First-principles data

| Crystal | Symmetry | Functional | E − E_fcc [meV/atom] |
|---|---|---|---|
| xenon (Xe) | No. 69 | DFT-LDA | 27.38 |